compound; symmetry; system; functional; remark; result
CHCHCC(C)O* on Ir(211); -; -; r²SCAN+rVV10//rev-vdW-DF2; the same calculation in rev-vdW-DF2 missed its lab check; ΔE_f (vs. CH4(g), H2O(g), H2(g)) 6.00 eV
CHCHCHCHCHCC* on Mo(110); -; -; optB88-vdW//rev-vdW-DF2; the same calculation in rev-vdW-DF2 missed its lab check; E_form using CH4 gas and H2 gas as references 5.15 eV
Zn(acac) adsorbed on Cu(111); -; acac: acetylacetonate; optB88-vdW//rev-vdW-DF2; the same calculation in rev-vdW-DF2 missed its lab check; ΔE_f [Zn(s), CH4(g), H2O(g), H2(g) reference] 3.96 eV
nitrogen substituting for oxygen in amorphous InGaZnO4 with a low density of 5.24 g/cm³; -; at an O site with original bond lengths of 1.84 and 1.84 Å (Ga–O) and 2.04 Å (Zn–O), E_F at the CBM, relative to ½N2 and ½O2; HISS; "a learned potential made the glass; not checked against measurements, and a related check on crystals missed; one site in one model"; "E_form, charge state +1 6.32 eV; E_form, charge state -1 3.72 eV"
N/Ti-terminated TiN(100) with adsorbed Ti(HCl)(NH2)Cl2; -; -; optB88-vdW//rev-vdW-DF2; the same calculation in rev-vdW-DF2 missed its lab check; ΔE_f [Ti(s), HCl(g), NH3(g), H2(g) reference] -6.20 eV
CH2* on Co(0001); -; -; optB88-vdW//rev-vdW-DF2; the same calculation in rev-vdW-DF2 missed its lab check; E_form using CH4 gas and H2 gas as references 0.91 eV
fluorine-on-oxygen substitutional defect in amorphous indium-gallium-zinc oxide (In:Ga:Zn molar ratio of 3:1:1); -; site mean, E_F set to the CBM, μ values = ½E(F2) and ½E(O2); DD-PBE0; "a learned potential made the glass; not checked against measurements; the sites that gave a value needn't be typical; some sites trap no further electrons; some of its traps are shallow in r2SCAN, and may ionise in a larger cell"; E_form, charge state -1 0.33 eV
adsorbed CH3C(CH)OH on Si-terminated CoSi2(111); -; -; rev-vdW-DF2; this method missed its lab check; ΔE_f (vs. CH4(g), H2O(g), H2(g)) 2.66 eV
pentatitanium trisilicide (Ti5Si3); P6_3/mcm; neutral Ti vacancy defect; DFT-r2SCAN; not checked against measurements; E_f (bulk Ti reference) 2.87 eV
SiH2I adsorbed on Si-terminated C54-TiSi2(111); -; -; r²SCAN+rVV10//rev-vdW-DF2; the same calculation in rev-vdW-DF2 missed its lab check; ΔE_f (vs. SiH4(g), HI(g), H2(g)) -1.47 eV
Ti(N(CH3)2)2(C2H5)Cl adsorbed on Al-terminated Al3Ti(110); -; -; RPBE//rev-vdW-DF2; the same calculation in rev-vdW-DF2 missed its lab check; ΔE_form, energy zero set by solid Ti and CH4, NH3, HCl and H2 gases 4.26 eV
Al/Rh-terminated RhAl(110) with adsorbed RhH(PF3)3; -; -; RPBE//rev-vdW-DF2; "the same calculation in rev-vdW-DF2 missed its lab check; some starts fell apart, so it may be short-lived"; ΔE_f [Rh(s), HF(g), PH3(g), H2(g) reference] -5.19 eV